According to r2SCAN+rVV10, Ge2SnF8 in C2/m has a hole mass (harmonic mean over directions) of 1.941 m_e.

According to r2SCAN, the (010) surface of Mg2C3 in C2/m (14.0 Å film) has an ionization energy of 4.24 eV.